Simulation summary

diamond (C), V(C)-S(C), charge -1, spin 1/2, about D3d symmetry, nucleus: C with 4 C at 1.54 to 1.55 Å, 5.67 Å from the atom with the most spin, mean of 6 alike by DD-PBE0 on HSE06 geometries -> ¹³C isotropic hyperfine parameter a_iso 5.41 MHz, b(¹³C) (where A∥ = a + 2b) 0.49 MHz, net unpaired spin inside the atomic Voronoi polyhedron 0.004 electrons
3C-SiC (space group No. 216), point defect Ag(Si), 3C polytype, charge +1, spin 1, about C3v symmetry, nucleus: C with 3 Si at 1.88 Å and 1 Ag at 2.13 Å, 3.45 Å from the atom with the most spin by PBEsol on HSE06 geometries -> ¹³C isotropic hyperfine parameter a_iso -0.05 MHz, b(¹³C) (where A∥ = a + 2b) -0.51 MHz, net unpaired spin inside the atomic Voronoi polyhedron 0.040 electrons